First-principles data

When a neutral vacant As site (Va<sub>As</sub>) in indium(III) arsenide (simulation box of 32 atoms) is calculated with r²SCAN+D4 (remark: doubtful), the total spin moment per cell is 0.991 μ_B. When Al<sub>6</sub>AsP<sub>5</sub> (P31m) is calculated with DFT-PBE, the bulk modulus K is 80 GPa. We ran PBE+D3 on the (11-20) surface of NaLaOSe (R3m) (16.0 Å film) and found that its computed minimum direct energy gap is 1.855 eV. When ordered In<sub>0.5</sub>Ga<sub>0.5</sub>N (010) (Cm) (6.7 Å slab) is calculated with SCAN, the E<sub>vac</sub> − E<sub>CBM</sub> is 4.59 eV. When the (100) surface of ScCu3 (I4/mmm) (5.9 Å film) is calculated with DFT (LDA) (remark: doubtful: it includes the strain energy of another functional's geometry), the E<sub>surf</sub> is 1.68 J/m^2. When a sheet of Zr2V2S3Se5 is calculated with PET-OMat-S (machine-learned potential), the formation enthalpy is -1.06 eV/atom. We ran PET-MAD-S 1.6 (machine-learned potential) on ordered Cd<sub>0.5</sub>Hg<sub>0.5</sub>Te (P-4m2) and found that its bulk modulus K is 38 GPa. We ran DFT (LDA) on a neutral vacant Si site (Va<sub>Si</sub>) (site 2 of 2) in Pd<sub>6</sub>Si<sub>2</sub>Ge (P3) (relative to the pure elements, supercell of 27 atoms) (remark: doubtful: it includes the strain energy of another functional's geometry) and found that its defect formation enthalpy ΔH<sub>f</sub> is 3.21 eV. We ran PBE+D3 on SnMgO<sub>2</sub> (100) (P4/nmm) (7.8 Å slab) and found that its computed energy gap is 0.00 eV. When HfMg (11-20) (P-6m2) (9.1 Å slab) is calculated with PET-OMat-S (machine-learned potential), the E<sub>surf</sub> is 1.19 J/m^2. We ran HSE06@PBE on PbFCl-type BaFI (100) (6.9 Å slab) and found that its ionization energy is 5.44 eV. When a Sb-for-Sn substitution (Sb<sub>Sn</sub>) in a sheet of ZrSn<sub>2</sub>S<sub>6</sub> (substituted fraction x = 1/6) is calculated with DFT-HSE06, the ionization energy is 6.12 eV. When a free-standing 2D crystal of W2ReS5Se is calculated with DFT-PBEsol, the computed energy gap is 0.00 eV. We ran DFT-PBE on C substituting for N (site 1 of 3) in Sc7InN8 (C2/m) (12.5% C) and found that its unit cell dimension a is 11.18 Å, its b is 6.435 Å, its lattice constant c is 5.596 Å, its ⟨d<sub>NN</sub>⟩ (dopant site, 6-fold coordination) is 2.289 Å and its atomic volume change ΔΩ/Ω<sub>0</sub> is 1.440 %. We ran PW91 on a neutral Ni vacancy in Be4NiSi (F-43m) (24-atom cell) and found that its electronic DOS in a window of about ±0.4 eV centered on the Fermi energy is 0.224 states/eV per atom. When B2 ScRu (110) (Pm-3m) (9.0 Å slab) is calculated with LDA (VWN), the electronic DOS in a window of about ±0.2 eV centered on the Fermi energy is 0.979 states/eV per atom. We ran PET-OMat-S (machine-learned potential) on LiAg (I41/amd) (remark: doubtful: the cell and its end members may not have kept one structure) and found that its mixing energy relative to Li and Ag in the P63/mmc structure is -226.4 meV atom⁻¹. We ran SCAN on a Pt-for-Co substitution (Pt<sub>Co</sub>) (6-fold site) in Zr<sub>4</sub>Co<sub>7</sub>Si<sub>6</sub> (Im-3m) (substituted fraction x = 1/14) (remark: doubtful) and found that its electronic DOS in a window of about ±0.4 eV centered on the Fermi energy is 0.405 states/eV per atom. We ran DFT-PBEsol on a Cd-for-Bi substitution (Cd<sub>Bi</sub>) (site 1 of 2) in ScBi<sub>2</sub>AlO<sub>6</sub> (R3) (with 25% cadmium) and found that its largest local spin magnetic moment μ<sub>spin</sub> is 0.181 μ_B. When a P-for-Se substitution (P<sub>Se</sub>) (next to 2 Sn and 1 Zr) in ZrSnS<sub>2</sub>Se<sub>2</sub> (Pm) (substituted fraction x = 1/8) is calculated with PBE+D3(BJ), the computed E<sub>LUMO</sub> − E<sub>HOMO</sub> is 0.000 eV. We ran PET-OMat-S (machine-learned potential) on Zr<sub>3</sub>WRu<sub>2</sub>Si<sub>3</sub> (010) (Amm2) (11.9 Å slab) and found that its E<sub>surf</sub> is 2.26 J/m^2. We ran DFT-PBE on sodium manganese dioxide (P2/c) and found that its unit cell dimension a is 2.859 Å, its b is 6.347 Å and its lattice constant c is 5.678 Å. When Ta<sub>2</sub>NbC<sub>3</sub> (10-10) (P-3m1) (5.4 Å slab) is calculated with DFT (LDA), the mean nearest-neighbour (NN) spacing is 2.022 Å, the film thickness measured between the outermost atomic centers is 4.240 Å and the shortest interatomic distance d<sub>min</sub> is 1.992 Å. We ran PET-OMAD-S (machine-learned potential) on MgCd<sub>3</sub>S<sub>2</sub>Te<sub>2</sub> (11-20) (R3m) (4.3 Å slab) and found that its E<sub>surf</sub> is 0.25 J/m^2. We ran DFT-PBE on Bi substituting for Ti in a sheet of HfZrTiSe6 (1 in 4) and found that its WF is 5.60 eV. We ran DFT-PBE on a neutral vacant P site (Va<sub>P</sub>) in tantalum diphosphide (I4/mmm) (simulation box of 27 atoms) and found that its electronic DOS in a window of about ±0.4 eV centered on the Fermi energy is 0.360 states/eV per atom. We ran DFT-r2SCAN on a neutral vacant Al site (Va<sub>Al</sub>) in AgCuAl (Imm2) (simulation box of 27 atoms) and found that its electronic DOS in a window of about ±0.4 eV centered on the Fermi energy is 0.252 states/eV per atom. We ran PET-OMat-S (machine-learned potential) on wurtzite boron nitride (11-20) (11.5 Å slab) and found that its E<sub>surf</sub> is 2.26 J/m^2. We ran DFT-PBEsol on a P-for-Ge substitution (P<sub>Ge</sub>) in Si<sub>4</sub>Ge<sub>3</sub>C (P-43m) (substituted fraction x = 1/12) and found that its unit cell dimension a is 5.217 Å, its ⟨d<sub>NN</sub>⟩ (dopant site, 4-fold coordination) is 2.313 Å and its atomic volume change ΔΩ/Ω<sub>0</sub> is -0.944 %. When RuCuAl<sub>2</sub> (P4/mmm) is calculated with DFT-PBE (remark: without LO-TO splitting), the highest optical phonon frequency at Γ is 396 cm⁻¹. We ran DFT-PBEsol on ordered Rb<sub>0.25</sub>K<sub>0.75</sub>Bi<sub>2</sub> (P-4m2) and found that its atomic volume is 35.2 Å³/atom. We ran mBJ on a Ga-for-In substitution (Ga<sub>In</sub>) in cesium silver indium chloride double perovskite (Fm-3m) (substituted fraction x = 1/4) and found that its computed largest E<sub>g</sub> near the Fermi energy is 2.181 eV and its computed E<sub>LUMO</sub> − E<sub>HOMO</sub> is 2.181 eV.